DFT results

| crystal | space group | case | method | computed minimum direct band gap [eV] |
|---|---|---|---|---|
| Al1 Cl6 Cs2 Li1 | Fm3̄m, No. 225 | +2.25% biaxial strain in the (111) plane | rSCAN | 4.553 |
| GaAl2As3 | Imm2 | - | r²SCAN | 1.983 |